Simulation summary

Formula  Symmetry  System  Functional  Remark  Result
NiIn4  Pm-3m, #221  -  SOGGA  -  calculated band gap Eg 0.0 eV
Ba4TeO3  Pm-3m, #221  -  DFT-PBEsol  -  mean electronic dielectric constant ε∞ 5.328; orientationally averaged refractive index in the long-wavelength limit 2.308; signed birefringence (nε − nω) 0.000
ordered In0.75Al0.25N  R3m, #160  -  DFT-HSE06  -  cell volume per atom 14 Å^3/atom
CaMgGe  P63/mmc, #194  -  SevenNet-0 (machine-learned potential)  without LO-TO splitting  highest phonon wavenumber at q = 0 (without LO–TO splitting) 261 cm^-1
Al5P3As2  R3m  -  DFT-HSE06  -  calculated minimum direct energy gap 3.136 eV
Li2SrPbAs2  P-3m1, #164  -  DFT-PBEsol  -  lowest zone-centre optic mode frequency (negative when imaginary) 57.11 cm^-1; strong optical absorption onset E_onset at 10 μm⁻¹ 1.102 eV; R(589 nm) 57.16 %; n at 589 nm 4.421; optical constant k at λ = 589 nm 3.449; n at 193 nm 1.127
Cd5HgSe3Te3  P3m1  -  Stillinger-Weber (force field)  -  VRH shear modulus G 22.92 GPa; Young's modulus (Voigt–Reuss–Hill average) 59.19 GPa; elastic stiffness constant C11 78.73 GPa; elastic stiffness constant C12 32.59 GPa; elastic stiffness constant C13 29.65 GPa; elastic stiffness constant C33 84.27 GPa
rubidium azide  I4/mcm, #140  in the CsN3 lattice  DFT-r2SCAN  -  average nearest-neighbor distance ⟨dNN⟩ 1.706 Å; ⟨dNN⟩ (Rb site, 8-fold coordination) 3.285 Å